DFT results

According to r2SCAN+D3(BJ)-ATM, the (010) face of monoclinic Au4PdSc (C2/m, #12) (thickness t = 12.9 Å) has an E_surf of 1.43 J m⁻².

According to MACE-MPA-0 (machine-learned potential), the (11-20) surface of Ru2Ni3Cu2 (R3m) (3.9 Å film) has an E_surf of 2.10 J m⁻².

According to r2SCAN+SOC, monoclinic Nb4Ru (C2/m, #12) (remark: doubtful: it includes the strain energy of another functional's geometry) has a ΔHf of -0.15 eV per atom.

According to DFT (LDA), a neutral Bi vacancy in Na3Sr2CaSb2Bi (Amm2) (36-atom cell) (remark: doubtful) has a total magnetic moment per cell of 0.153 Bohr magnetons and a largest atomic spin magnetic moment of 0.016 Bohr magnetons.

According to r2SCAN+D3(BJ)-ATM, V substituting for Nb (site 1 of 2) in Nb5MoSn2 (P-4m2) (5% V) has a density of states within about 0.4 eV of the Fermi energy of 0.933 states/eV per atom.

According to DFT (PBEsol), a (111) film of AuGa2 (about 10 Å thick, with indium in place of the outermost gallium) has a ⟨dNN⟩ of 2.661 angstrom, a thickness between the outermost atoms of 9.482 angstrom and a dNN between a substituted site and the rest of the film of 2.769 angstrom.

At the HISS level, rhombohedral C3Cr2NTi2 (R-3m, #166) shows a density of states within about 0.2 eV of the Fermi energy of 0.298 states/eV per atom.

At the DFT (PBEsol) level, the (11-20) face of trigonal Be2MgP2 (P-3m1, #164) (thickness t = 7.3 Å) shows an E_surf of 0.99 J m⁻².

According to DFT (PBEsol), trigonal Fe5Si (P-3m1, #164) has a speed of sound (shear waves, polycrystal) of 3.536 km/s and a Debye temperature derived from elastic moduli of 534.5 K.

According to DFT (PBEsol), a (100) film of FeNiPt (about 8 Å thick, orientation given in the ordered crystal's axes, with manganese in place of the outermost iron) has a magnetic moment of 1.45 Bohr magnetons per atom.

According to DFT (PBEsol), substitutional zinc on the germanium site in hexagonal Ge3Y5 (P6_3/mcm, #193) (site fraction 1/12) has a density of states within about 0.4 eV of the Fermi energy of 0.717 states/eV per atom.

At the DFT (r2SCAN) level, orthorhombic GeO4Pb2 (Pmc2_1, #26) shows a volume per atom of 17.2 Å3/atom.

At the PET-MAD-S 1.6 (machine-learned potential) level, eta-N2Ti3 shows an elastic constant C44 of 83.42 GPa, an isotropic Poisson ratio (VRH) of 0.274, a longitudinal wave velocity of the polycrystalline aggregate of 8.122 km/s, a speed of sound (shear waves, polycrystal) of 4.532 km/s and a Debye temperature derived from elastic moduli of 671.0 K.

According to PET-MAD-S 1.6 (machine-learned potential), the (111) face of cubic Ir3Rh (Pm-3m, #221) (thickness t = 17.6 Å) has an E_surf of 2.44 J m⁻².

At the MACE-MPA-0 (machine-learned potential) level, WPt3 (Pmmn) shows a volume per atom of 15.4 Å3/atom.

According to DFT (r2SCAN), the (010) face of monoclinic Ba2O2RuSe2 (C2/m, #12) (thickness t = 4.0 Å) has a largest atomic spin magnetic moment of 1.147 Bohr magnetons.